Simulation summary

[r2SCAN] double perovskite Ca₂ScSbO₆: electron effective mass for density of states calculations = 0.81 m_e, conduction band effective density of states Nc at 300 K = 1.8e+19 cm⁻³, ΔE to next CB = 0.00 eV, hole effective mass mh* = 4.4 m_e, effective hole mass for density of states calculations = 7.2 m_e, NV (300 K) = 4.9e+20 cm⁻³
[r2SCAN+U] K₂NaUCl₆ (space group P2₁/c, #14): electron effective mass me* at 11° from the (001) normal = 37 m_e, conduction-band effective mass along b = 46 m_e
[r2SCAN] BaSr₂Al₄ (space group Immm, #71): unscreened Drude ħω_p = 2.49 eV, lowest bare plasma energy over all polarisations = 2.06 eV, position of the lowest plasmon resonance = 10.12 eV, Q_LSP (−ε′/ε″) at 633 nm = 0.20, solar absorptance of an opaque sample = 51 %, daylight transmittance of a 10 nm film = 41 %
[r2SCAN] LaIrSbO6 (space group P312): in-plane electron effective mass m*ab = 6.3 m_e, electron effective mass along the c axis = 8.7 m_e